When neutral Sc on the Mo site (ScMo) in ScMo2Fe9 in R-3m, #166 (36-atom cell) is calculated with r2SCAN (remark: doubtful: a reported test of magnetic order or of stability may not show what is said of it), the net spin moment of the cell is 53.42 μB. When the neutral S vacancy (VS) (site 1 of 2) in HgZn4S2Te3 in R3m, #160 (40-atom cell) is calculated with LDA, the net spin moment of the cell is 0.000 μB and the largest spin moment on one atom is 0.000 μB. When a substitutional Zn impurity at the Cr site (ZnCr) in MgCr2Te4 in I4_1/amd, #141 (1 in 8) is calculated with r2SCAN (remark: doubtful: the moment doesn't fit the electron count, so bands are partly filled on this k-mesh), the net spin moment of the cell is 20.47 μB and the largest spin moment on one atom is 3.268 μB. We ran MS2 on a substitutional Ti impurity at the Zn site (TiZn) in chalcopyrite ZnSnP2 (1 in 8) and found that its net spin moment of the cell is 2 μB and its largest spin moment on one atom is 1.352 μB. When a substitutional vanadium impurity at the In site in InGaZnO4 in R3m, #160 (1 in 4) is calculated with PBEsol, the net spin moment of the cell is 1.906 μB and the largest spin moment on one atom is 1.534 μB. When the neutral As vacancy (VAs) (site 3 of 3) in InGa6P4As3 in Cm, #8 (42-atom cell) is calculated with r2SCAN+D3(BJ) (remark: doubtful), the net spin moment of the cell is 1 μB and the largest spin moment on one atom is 0.113 μB. We ran HSE06 on C substituting for N (site 5 of 6) in Zn3Al2Zr3N8 in Cm (1 in 16) and found that its net spin moment of the cell is 1 μB and its largest spin moment on one atom is 0.340 μB. When a substitutional Ni impurity at the Fe site (NiFe) in Fe3Se4 in R-3, #148 (1 in 12) is calculated with HSE06, the net spin moment of the cell is 28 μB and the largest spin moment on one atom is 2.931 μB. We ran PBEsol on Zn substituting for Cu in Cu3VSe4 in P-43m (1 in 12) and found that its net spin moment of the cell is 1.004 μB and its largest spin moment on one atom is 0.531 μB. We ran PBEsol+D3(BJ) on the neutral P vacancy (VP) in Sr3Ca3As4P2 in P-62m, #189 (36-atom cell) (remark: doubtful: the moment doesn't fit the electron count, so bands are partly filled on this k-mesh) and found that its net spin moment of the cell is 0.751 μB and its largest spin moment on one atom is 0.031 μB. When W substituting for Ta in Na2LiTaS4 in P-42m (1 in 4) is calculated with AM05, the net spin moment of the cell is 1 μB and the largest spin moment on one atom is 0.586 μB. We ran r2SCAN on the neutral P vacancy (VP) (site 1 of 5) in In5GaP5As in Pmm2, #25 (24-atom cell) (remark: doubtful) and found that its net spin moment of the cell is 0.482 μB and its largest spin moment on one atom is 0.066 μB. When a substitutional Cr impurity at the Al site (CrAl) (next to 3 C) in Al6C3N2 in R-3m, #166 (1 in 18) is calculated with GAM (remark: doubtful: the moment doesn't fit the electron count, so bands are partly filled on this k-mesh), the net spin moment of the cell is 2.04 μB and the largest spin moment on one atom is 2.007 μB. When a neutral P vacancy (site 8 of 8) in InGa3Al4P8 in R3m (48-atom cell) is calculated with r2SCAN (remark: doubtful), the net spin moment of the cell is 1 μB. We ran HSE06 on a substitutional Cl impurity at the O site (ClO) (next to 2 Al, 1 Fe and 1 Mg) in MgFeAlO4 in Imma, #74 (1 in 16) and found that its net spin moment of the cell is 1 μB and its largest spin moment on one atom is 4.173 μB. When Ag substituting for Ni (site 2 of 3) in Ba6Ni5O15 in R32 (1 in 5) is calculated with PBEsol (remark: doubtful: the moment doesn't fit the electron count, so bands are partly filled on this k-mesh), the net spin moment of the cell is 4.708 μB and the largest spin moment on one atom is 1.686 μB. When a substitutional Ni impurity at the Hg site (NiHg) in zinc blende HgSe (1 in 16) is calculated with PBEsol+SOC (remark: doubtful: the moment doesn't fit the electron count, so bands are partly filled on this k-mesh), the net spin moment of the cell is 1.808 μB, the largest spin moment on one atom is 0.955 μB and the largest orbital moment on one atom, in size is 0.240 μB. We ran r2SCAN+rVV10 on a substitutional Al impurity at the Co site (AlCo) (next to 6 Co, 3 Cu and 3 Ni) in Co4NiCu in R3, #146 (1 in 16) (remark: doubtful) and found that its net spin moment of the cell is 29.36 μB. We ran r2SCAN on a substitutional Fe impurity at the Ti site (FeTi) (6-fold site) in Ti4AlN3 MAX phase (4.17% Fe) (remark: doubtful: the moment doesn't fit the electron count, so bands are partly filled on this k-mesh) and found that its net spin moment of the cell is 4.4 μB and its largest spin moment on one atom is 3.420 μB. When a neutral O vacancy (site 4 of 4) in MgMnVP2O8F2 in P-1 (30-atom cell) is calculated with PBEsol, the net spin moment of the cell is 12 μB and the largest spin moment on one atom is 3.845 μB. We ran AM05 on a substitutional S impurity at the Cl site (SCl) (6-fold site) in Cs2ScCl5 in P4/mmm, #123 (1 in 20) and found that its net spin moment of the cell is 1 μB and its largest spin moment on one atom is 0.652 μB. We ran PBEsol on N substituting for O (site 4 of 5) in MgZn4O5 in R3m (20% N) (remark: doubtful) and found that its net spin moment of the cell is 0.097 μB and its largest spin moment on one atom is 0.048 μB. When a substitutional N impurity at the O site (NO) (site 5 of 7) in BaH2SiP4O14 in P-1, #2 (3.57% N) is calculated with PBEsol, the net spin moment of the cell is 1 μB. We ran r2SCAN-L on a substitutional Cl impurity at the N site (ClN) in wurtzite GaN (5.56% Cl) (remark: doubtful) and found that its net spin moment of the cell is 0.222 μB and its largest spin moment on one atom is 0.012 μB. When a substitutional Ir impurity at the Ge site (IrGe) (site 3 of 3) in triclinic CaGe2O5 (1 in 8) is calculated with MS-B86bl, the net spin moment of the cell is 1 μB and the largest spin moment on one atom is 0.598 μB. We ran PBEsol on C substituting for N (site 1 of 8) in Sc2InAlN4 in Pmm2 (6.25% C) (remark: doubtful: the moment doesn't fit the electron count, so bands are partly filled on this k-mesh) and found that its net spin moment of the cell is 0.552 μB and its largest spin moment on one atom is 0.130 μB. When neutral Sb on the Te site (SbTe) (site 5 of 5) in Bi2Sb2STe5 in Cm, #8 (30-atom cell) is calculated with rev-vdW-DF2 (remark: doubtful), the net spin moment of the cell is 0.057 μB and the largest spin moment on one atom is 0.004 μB. We ran AM05 on neutral Mg on the Zr site (MgZr) in MgZrRhIn in F-43m, #216 (32-atom cell) (remark: doubtful: the moment doesn't fit the electron count, so bands are partly filled on this k-mesh) and found that its net spin moment of the cell is 0.830 μB and its largest spin moment on one atom is 0.042 μB. When the neutral As vacancy (VAs) in ThCdNAs in R-3m, #166 (32-atom cell) is calculated with PBEsol (remark: doubtful), the net spin moment of the cell is 0.394 μB and the largest spin moment on one atom is 0.031 μB. When Mn substituting for Cu in 3R β-CuCNS in R3m (1 in 8) is calculated with vdW-DF2, the net spin moment of the cell is 3.996 μB and the largest spin moment on one atom is 3.355 μB. We ran r2SCAN on Bi substituting for Sn in Ag2MnSnS4 in I-4 (1 in 4) and found that its net spin moment of the cell is 1 μB and its largest spin moment on one atom is 4.310 μB. When a neutral Cu vacancy in LiCuAl2Se4 in I-42m (32-atom cell) is calculated with r2SCAN (remark: doubtful), the net spin moment of the cell is 0.999 μB.